Computed values

- ordered SnSe0.5S1.5 (space group R-3m): HSE06 E_mix (ref. SnS2 and SnSe2, both Fd-3m) 3.031 meV/atom